At the r2SCAN+rVV10 level, Sn5SbSe4 [I4/m] shows a Sn-5s N(E_F) per eV per Sn atom of 0.13, a Sn-5p N(E_F) per eV per Sn atom of 0.16, a Sb-5s N(E_F) per eV per Sb atom of 0.032, a Sb-5p N(E_F) per eV per Sb atom of 0.54 and a Se-4p N(E_F) per eV per Se atom of 0.23. According to r2SCAN meta-GGA, AlPdSc4 [F-43m] has a Sc-3d N(E_F) per eV per Sc atom of 0.92, a Pd-4d N(E_F) per eV per Pd atom of 0.088 and an Al-3p N(E_F) per eV per Al atom of 0.29. According to r2SCAN meta-GGA, ZnZrMg2 [Pmmm] has a Zr-4d N(E_F) per eV per Zr atom of 1.28 and a Zn-3d N(E_F) per eV per Zn atom of 0.010. According to r2SCAN meta-GGA, EuPd [Cmcm] has a Eu-5d N(E_F) per eV per Eu atom of 0.10, a Eu-4f N(E_F) per eV per Eu atom of 1.52 and a Pd-4d N(E_F) per eV per Pd atom of 0.057. At the r2SCAN meta-GGA level, RhNiHf4 [I422] shows a Hf-5d N(E_F) per eV per Hf atom of 1.43, a Ni-3d N(E_F) per eV per Ni atom of 0.63 and a Rh-4d N(E_F) per eV per Rh atom of 0.52. According to r2SCAN meta-GGA, LaZn2 [P-62m] has a La-5d N(E_F) per eV per La atom of 1.03, a La-4f N(E_F) per eV per La atom of 0.10 and a Zn-3d N(E_F) per eV per Zn atom of 0.009. According to r2SCAN meta-GGA, Ga2Ni2La3 [Pbcm] has a La-5d N(E_F) per eV per La atom of 0.72, a La-4f N(E_F) per eV per La atom of 0.090, a Ni-3d N(E_F) per eV per Ni atom of 0.41, a Ga-4s N(E_F) per eV per Ga atom of 0.020 and a Ga-4p N(E_F) per eV per Ga atom of 0.47. At the r2SCAN+rVV10 level, Y4PTeSe2 [P2/m] shows an Y-4d N(E_F) per eV per Y atom of 0.61, a P-3p N(E_F) per eV per P atom of 0.053, a Te-5s N(E_F) per eV per Te atom of 0.004, a Te-5p N(E_F) per eV per Te atom of 0.067 and a Se-4p N(E_F) per eV per Se atom of 0.068. According to r2SCAN meta-GGA, CaZnGe2 [P21/m] has a Ca-3d N(E_F) per eV per Ca atom of 0.17, a Zn-3d N(E_F) per eV per Zn atom of 0.009, a Ge-4s N(E_F) per eV per Ge atom of 0.022 and a Ge-4p N(E_F) per eV per Ge atom of 0.24. At the r2SCAN meta-GGA level, SnNiZr2 [P2_1/m] shows a Zr-4d N(E_F) per eV per Zr atom of 0.93, a Ni-3d N(E_F) per eV per Ni atom of 0.50, a Sn-5s N(E_F) per eV per Sn atom of 0.015 and a Sn-5p N(E_F) per eV per Sn atom of 0.24. At the r2SCAN meta-GGA level, Zr4BiSbAs2 [P-6m2] shows an As-4p N(E_F) per eV per As atom of 0.022. According to r2SCAN meta-GGA, PtCuSi [F-43m] has a Pt-5d N(E_F) per eV per Pt atom of 0.35, a Cu-3d N(E_F) per eV per Cu atom of 0.13 and a Si-3p N(E_F) per eV per Si atom of 0.45.